Calculated properties

Formula  Symmetry  System  Theory  Remark  Result
amorphous In-Ga mixed oxide with a molar In-to-Ga ratio of 2:1  -  O atom (bonded to 4 In at 2.09 to 2.32 Å), defect-free, melt-quenched sample 5  r2SCAN with semicore states  such values missed their lab check; a learned potential made the glass; the sign means little, as η is near 1  nuclear quadrupole coupling constant C_Q of ¹⁷O -1.40 MHz
non-polar orthorhombic (Pbcn) HfO2 with Ba on 6.25% of the cation sites and Ta on 12.5% of the cation sites  -  stress-free, one quasi-random Hf26Ta4Ba2O64 cell  DFT-r2SCAN  not checked against measurements  shortest axis of the pseudocubic unit cell 4.926 Å; median of the three pseudocubic lattice parameters 5.255 Å; long-axis lattice parameter of the pseudocubic cell 5.724 Å
Ga3AlP4  P-43m  Ag on Al's site, an ordered alloy  DFT-HSE06  -  nearest-neighbour Ag–P distance, charge state -2 2.43 Å; off-centre displacement of the Ag atom at charge -2 0.01 Å
Ru replacing Si at the coincidence-lattice interface between Si-terminated CoSi2(111) and N-terminated TaN(0001) in the WC structure  -  solute at its lowest-energy site, one per 0.86 nm², with TaN strained -2.2% and -2.2% to fit a 7:12 surface-cell match at 10.9° rotation  DFT-r2SCAN  an idealized interface, with no sites tried inside the TaN; a lower structure may exist; the clean interface may be only metastable  shortest Ru–Si interatomic distance involving the solute 2.42 Å; shortest Ru–N interatomic distance involving the solute 2.48 Å; shortest Ru–Co interatomic distance involving the solute 2.52 Å; net Bader charge of the Ru solute -0.45 e; magnetic moment of the Ru solute (Hirshfeld) 0.00 μB; V_Voronoi of the Ru solute 13.2 Å³
4H-silicon carbide  -  N–Ti defect pair (N_i–Ti_Si), 4H polytype, charge +2, spin 1/2, on the quasi-cubic site of Si, about Cs symmetry, nucleus: Si with 4 C at 1.84 to 1.90 Å, 2.69 Å from the atom with the most spin, mean of 2 alike  DD-PBE0 on HSE06 geometries  -  integrated spin magnetization in the atom's Voronoi volume 0.060 electrons
polar orthorhombic (Pca21) ZrO2 with Mg on 6.25% of the cation sites and Mo on 6.25% of the cation sites  -  zero stress, single Zr28Mg2Mo2O64 SQS, single domain, axis 1 ∥ long axis, axis 3 ∥ P (fluorite reference)  r2SCAN+rVV10  not checked against measurements  33 component of the piezoelectric stress tensor e -1.95 C m⁻²; 31 component of the piezoelectric stress tensor e -2.63 C m⁻²; 32 component of the piezoelectric stress tensor e -2.20 C m⁻²; 15 component of the piezoelectric stress tensor e -0.36 C m⁻²; 24 component of the piezoelectric stress tensor e 0.79 C m⁻²
Br on TaSi2(10-12), Si-terminated and precovered with 15.7 Si adatoms/nm²  -  A = 1.53 nm²  rev-vdW-DF2  the surface itself rearranges; the layer rearranges into a lower form than its reference; the layer has a lower arrangement that the search missed; the layer is metastable  net Bader charge of the adsorbate -0.64 e; change in surface work function after adsorption 0.09 eV; top harmonic vibrational frequency of the adsorbed species 193 cm⁻¹
α-cristobalite SiO2(101) slab bearing 4.9 single silanols (≡Si-OH) per square nanometer of surface  -  band of the Hf-O stretch of OH bonded to Hf (mixed with the bend of OH bonded to Hf; the 2nd highest in wavenumber of 3 such; one mode per cell) at the reacting site after the step O-HfCl(OH)2* + H2O → O-Hf(OH)3* + HCl (earlier: HfCl4 binds at O-H and loses Cl as HCl, then H2O replaces the grafted group's Cl with OH, releasing HCl (twice)), simulation cell of 1.6 nm²  rev-vdW-DF2  not checked against measurements; the product may have lower forms  per-cell infrared absorption intensity for light polarized normal to the surface 0.5 km/mol
hydroxylated m-ZrO2(-111) with 2.3 terminal OH, 2.3 bridging OH and 2.3 H2O per nm²  -  Hf atom (in C9H24HfN3; bonded to 3 N, and to 3 O of the surface) of the adsorbed product of the step O-H* + Hf(NEtMe)4 → O-Hf(NEtMe)3* + HNEtMe, areal coverage of 0.75 per square nanometer  PBEsol ΔSCF on r2SCAN+rVV10 geometries  not checked against measurements; the product may have lower forms; less sure for a transition metal in a compound  Hf 4f7/2 binding energy shift relative to Hf bonded to 4 N in gas-phase Hf(NEtMe)4 0.29 eV
orthorhombic lutetium monosilicide  Cmcm  vacancy–N defect pair (Va_Lu–N_i), in a hole beside the vacant site  DFT-PBEsol  not checked against measurements; probably only metastable against splitting into two defects  ΔEf relative to the most stable N site (Lu-rich limit set by E_f = 0 for a native defect) 5.53 eV; ΔEf relative to the most stable N site (Si-rich limit set by E_f = 0 for a native defect) 1.22 eV; formation energy relative to the most stable N site, at the midpoint of the chemical potential range 2.99 eV
monoclinic gallium oxide  -  Ga-site W (W_Ga), charge 0, spin 3/2, on the Ga site with 6 O at a mean 2.00 Å, about Cs symmetry, nucleus: W with 6 O at 2.07 to 2.14 Å, part of the defect and with the most spin  DD-PBE0 on HSE06 geometries  transition-metal guests' couplings missed their lab check; the orbital term is left out, and may be large; the isotropic part lacks core polarization  axial hyperfine parameter b for ¹⁸³W (with A∥ = a + 2b) 0.83 MHz
adsorbate-free Ge(100) with buckled Ge-Ge dimers in a p(2×2) arrangement  -  C atom (in C2H6N; bonded to 3 H and N; one of 2 alike) of the adsorbed product of the step Sn(NMe2)4 → Sn(NMe2)3* + NMe2*, areal coverage of 0.78 per square nanometer  r2SCAN+rVV10  the product may have lower forms  shortest C–H bond 1.09 Å; longest C-H bond distance 1.10 Å; r(C-N) 1.45 Å; height h above the top non-H atom of the adsorbate-free slab 1.4 Å